Computed values

At the DFT (PBEsol) level, a (100)-oriented Nb8V2Mo surface [C2/m] (thickness t = 15.1 Å) shows an E_surf of 2.78 J/m².
According to DFT (r2SCAN), a substitutional In impurity at the Pd site (In_Pd) in Hf4PdGa [P4/mcc] (1 in every 4 substituted) has an a of 6.701 angstrom, a unit cell dimension c of 5.318 angstrom, an average distance from the dopant site to its 10 nearest neighbors of 2.869 angstrom and a ΔV_atom/V_atom of 1.658 %.
According to HSE06+BSE, an atomically thin sheet of SnS2 [R-3m] (thickness 1 layer) has a ground-state direct-exciton binding energy of 0.888 eV.
According to HISS+SOC, the (11-20) surface of NiAuSnSb [P3m1] (10.3 Å film) (remark: doubtful: it includes the strain energy of another functional's geometry) has an E_surf of 0.87 J/m².